Q: What does revPBE give for N substituting for C (next to 4 Si) in TaSi2C2Sn in Imm2 (25% N)?
A: The density of states within about 0.4 eV of the Fermi energy is 0.201 states/eV per atom.

Task: estimate the TPSS result for lead on the germanium site (Pb_Ge) in IrPdGe in #129 (site fraction 1/8).
Answer: density of states within about 0.4 eV of the Fermi energy 0.663 states/eV per atom

Q: What does LDA give for palladium on the nickel site (Pd_Ni) (site 1 of 3) in Co2PtNi3Si6 in #6 (with 16.7% palladium)?
A: The density of states within about 0.4 eV of the Fermi energy is 0.287 states/eV per atom.

Task: estimate the MS2 result for TaWSSe3 in P3m1 (remark: doubtful).
Answer: density of states within about 0.4 eV of the Fermi energy 0.350 states/eV per atom

Task: estimate the WC result for V2AlB2 in #65.
Answer: density of states within about 0.4 eV of the Fermi energy 0.859 states/eV per atom, spin polarisation near the Fermi level 1.74 % and largest atomic spin magnetic moment 0.347 μB

Task: estimate the PBEsol result for Hf3Zr2Sn in #25.
Answer: density of states within about 0.4 eV of the Fermi energy 0.942 states/eV per atom

Task: estimate the r2SCAN result for K2WCl6 in Fm-3m (remark: doubtful).
Answer: density of states within about 0.4 eV of the Fermi energy 0.779 states/eV per atom

Q: What does PBE give for a neutral hafnium antisite on the germanium site (Hf_Ge) in ordered Hf0.5Ti0.5Ge0.5Si1.5 in #5 (36-atom host supercell)?
A: The density of states within about 0.4 eV of the Fermi energy is 0.390 states/eV per atom.